Relaxed structures from a DFT study of these cases:
- HfCl4 adsorbed on Si(100)-(2×1), with one NH2 and one H on each dimer, and every NH2 on the same side of the row
- the reaction N-H* + HfCl4 → N-HfCl3* + HCl on Si(100)-(2×1), with one NH2 and one H on each dimer, and every NH2 on the same side of the row
- the reaction Si-H* + HfCl4 → Si-HfCl3* + HCl on Si(100)-(2×1), with one NH2 and one H on each dimer, and every NH2 on the same side of the row

They can include metastable forms and reference structures, such as a clean host or a free molecule. Learned potentials proposed many of the starting structures, and made any amorphous part.

A slab (H28N4Si56), relaxed in r2SCAN+rVV10 with the first 32 atoms held:
88
Lattice="10.8715 0 0 0 10.8715 0 0 0 30" pbc="T T F"
H 0.806 0.806 6.005
H 6.239 0.804 6
H 1.912 1.912 6.005
H 7.35 1.914 6
H 3.524 3.524 6.005
H 8.957 3.522 6
H 4.63 4.63 6.005
H 10.068 4.632 6
H 0.804 6.239 6
H 6.242 6.242 6.005
H 7.348 7.348 6.005
H 1.914 7.35 6
H 3.522 8.957 6
H 8.959 8.959 6.005
H 4.632 10.068 6
H 10.066 10.066 6.005
Si 0 0 6.928
Si 5.436 0 6.928
Si 2.718 2.718 6.928
Si 8.154 2.718 6.928
Si 0 5.436 6.928
Si 5.436 5.436 6.928
Si 2.718 8.154 6.928
Si 8.154 8.154 6.928
Si 4.077 1.359 8.287
Si 9.513 1.359 8.287
Si 1.359 4.077 8.287
Si 6.795 4.077 8.287
Si 4.077 6.795 8.287
Si 9.513 6.795 8.287
Si 1.359 9.513 8.287
Si 6.795 9.513 8.287
Si 8.13 0.023 9.643
Si 5.458 2.695 9.643
Si 10.848 2.741 9.644
Si 8.176 5.414 9.643
Si 2.695 5.459 9.644
Si 0.023 8.131 9.643
Si 5.412 8.177 9.644
Si 2.741 10.849 9.643
Si 1.359 1.359 10.919
Si 4.075 4.076 10.92
Si 6.794 6.795 10.92
Si 9.512 9.511 10.919
Si 6.794 1.359 11.081
Si 9.513 4.079 11.081
Si 1.359 6.795 11.082
Si 4.077 9.513 11.082
Si 2.719 2.715 12.238
Si 5.438 5.431 12.237
Si 8.155 8.151 12.238
Si 0.004 10.866 12.234
Si 8.16 2.713 12.477
Si 0.007 5.431 12.482
Si 2.724 8.148 12.481
Si 5.441 10.865 12.481
Si 9.577 1.266 13.721
Si 4.008 1.429 13.724
Si 1.422 3.985 13.732
Si 6.727 4.144 13.723
Si 4.14 6.702 13.728
Si 9.445 6.866 13.725
Si 6.858 9.421 13.731
Si 1.29 9.581 13.725
Si 2.211 0.509 14.937
Si 4.93 3.226 14.937
Si 7.649 5.942 14.935
Si 10.363 8.666 14.939
Si 0.476 2.192 14.968
Si 3.2 4.912 14.972
Si 5.918 7.627 14.97
Si 8.634 10.355 14.969
H 2.59 0.131 16.337
H 5.309 2.847 16.336
H 8.026 5.562 16.335
H 10.742 8.286 16.337
N 10.839 2.486 16.611
N 2.708 5.22 16.616
N 5.429 7.92 16.618
N 8.142 10.681 16.609
H 7.26 0.292 16.72
H 9.985 3.019 16.721
H 1.82 5.688 16.737
H 4.573 8.445 16.746
H 8.838 0.254 17.197
H 0.67 2.86 17.237
H 3.397 5.66 17.212
H 6.141 8.3 17.23

A slab (Cl3H27HfN4Si56), relaxed in r2SCAN+rVV10 with the first 32 atoms held:
91
Lattice="10.8715 0 0 0 10.8715 0 0 0 30" pbc="T T F"
H 0.806 0.806 6.005
H 6.239 0.804 6
H 1.912 1.912 6.005
H 7.35 1.914 6
H 3.524 3.524 6.005
H 8.957 3.522 6
H 4.63 4.63 6.005
H 10.068 4.632 6
H 0.804 6.239 6
H 6.242 6.242 6.005
H 7.348 7.348 6.005
H 1.914 7.35 6
H 3.522 8.957 6
H 8.959 8.959 6.005
H 4.632 10.068 6
H 10.066 10.066 6.005
Si 0 0 6.928
Si 5.436 0 6.928
Si 2.718 2.718 6.928
Si 8.154 2.718 6.928
Si 0 5.436 6.928
Si 5.436 5.436 6.928
Si 2.718 8.154 6.928
Si 8.154 8.154 6.928
Si 4.077 1.359 8.287
Si 9.513 1.359 8.287
Si 1.359 4.077 8.287
Si 6.795 4.077 8.287
Si 4.077 6.795 8.287
Si 9.513 6.795 8.287
Si 1.359 9.513 8.287
Si 6.795 9.513 8.287
Si 8.131 0.02 9.641
Si 5.458 2.694 9.644
Si 10.851 2.747 9.642
Si 8.177 5.416 9.646
Si 2.691 5.455 9.642
Si 0.02 8.129 9.646
Si 5.415 8.178 9.641
Si 2.741 10.85 9.645
Si 1.36 1.367 10.918
Si 4.071 4.074 10.919
Si 6.799 6.806 10.922
Si 9.505 9.507 10.922
Si 6.798 1.357 11.077
Si 9.523 4.087 11.084
Si 1.352 6.782 11.084
Si 4.078 9.507 11.079
Si 10.866 0.006 12.219
Si 5.433 5.439 12.221
Si 2.731 2.705 12.252
Si 8.162 8.145 12.262
Si 8.167 2.72 12.462
Si 0.003 5.436 12.514
Si 2.714 8.138 12.469
Si 5.449 10.856 12.473
Si 9.573 1.278 13.715
Si 4.022 1.404 13.727
Si 6.736 4.161 13.684
Si 4.148 6.713 13.729
Si 6.855 9.426 13.741
Si 1.286 9.586 13.684
Si 1.43 3.973 13.754
Si 9.447 6.87 13.775
Si 2.226 0.467 14.923
Si 4.995 3.188 14.917
Si 3.265 4.872 14.936
Si 10.371 8.706 14.93
Si 0.499 2.161 14.968
Si 7.638 5.929 14.953
Si 5.926 7.623 14.985
Si 8.641 10.368 14.968
H 2.579 0.031 16.306
H 5.461 2.846 16.289
H 10.768 8.466 16.344
H 7.946 5.52 16.353
N 0.101 2.624 16.596
N 5.422 7.874 16.635
N 8.229 10.653 16.624
N 2.81 5.257 16.671
H 2.432 6.202 16.715
H 4.697 8.565 16.788
H 7.48 0.399 16.895
H 10.152 2.174 16.99
H 3.665 5.256 17.228
Cl 10.811 5.904 17.245
H 6.166 8.038 17.302
H 8.909 10.54 17.36
Hf 1.192 3.897 17.689
Cl 3.167 2.559 17.974
Cl 0.458 3.697 19.889
